DFT results

| Formula | Case | Method | Total IAO charge on the outer water molecules [e] |
|---|---|---|---|
| [TiO(C2H3O2)2(H2O)2](aq) | pentagonal bipyramidal, singlet, ligand bound by 4 carboxyl O; ligand, in any protonation state: acetate | ωB97M-V/SMD//B3LYP-D4 with 12 explicit outer waters | 0.02 |
| aqueous [VO2(C3H2O4)(H2O)]⁻ ion | trigonal bipyramidal, singlet, ligand bound by 2 carboxyl O; ligand, in any protonation state: malonate | ωB97M-V/SMD//B3LYP-D4 with 12 explicit outer waters | -0.08 |
| [MoO2(O2)(H2O)2](aq) | roughly trigonal prismatic, singlet, ligand bound by 2 O; ligand, in any protonation state: peroxide | ωB97M-V/SMD//B3LYP-D4 with 12 explicit outer waters | 0.25 |
| aqueous [Ta(C6H6O7)(OH)3(H2O)] | octahedral, singlet, ligand bound by 1 alcohol O and 1 carboxyl O, protonated at carboxyl O ×2; ligand, in any protonation state: citrate | ωB97M-V/SMD//B3LYP-D4 with 12 explicit outer waters | 0.18 |
| [Ta(NCS)(OH)4(H2O)](aq) | octahedral, singlet, ligand bound by 1 N; ligand, in any protonation state: thiocyanate | ωB97M-V/SMD//B3LYP-D4 with 12 explicit outer waters | 0.21 |
| [Sn(H3SiO4)(OH)3(H2O)2](aq) | octahedral, singlet, ligand bound by 1 O, protonated at O ×3; ligand, in any protonation state: silicate | ωB97M-V/SMD//B3LYP-D4 with 12 explicit outer waters | 0.16 |
| [Sn(C2H8NO)(OH)(H2O)2]2+ (solvent: water) | seesaw, singlet, ligand bound by 1 alcohol OH, protonated at amine N and coordinated alcohol O; ligand, in any protonation state: ethanolamine | ωB97M-V/SMD//B3LYP-D4 with 12 explicit outer waters | 0.45 |
| [In(C5H7O2)(H2O)4]2+ (solvent: water) | octahedral, singlet, ligand bound by 2 carbonyl O; ligand, in any protonation state: acetylacetonate | ωB97M-V/SMD//B3LYP-D4 with 12 explicit outer waters | 0.59 |